## perovskite RbCaH$_{3}$
r²SCAN+rVV10 results
enthalpy of formation: -0.52 eV/atom